Simulation summary

BaVAsO6 (space group P312, no. 149), neutral Li interstitial defect, 27-atom cell, chemical potentials of the pure elements / r2SCAN / energy of formation: -2.47 eV
Sc6ZrS8 (space group Fm-3m), neutral Zr-on-S antisite (5-fold site), 30-atom cell, from the pure elements / r²SCAN+SOC (remark: doubtful: it includes the strain energy of another functional's geometry) / energy of formation: 4.01 eV